Computed values

crystal & symmetry & theory & bulk modulus [GPa] \\
\hline
Mg2Pt5Ge & Pbam, no. 55 & r²SCAN & 190 \\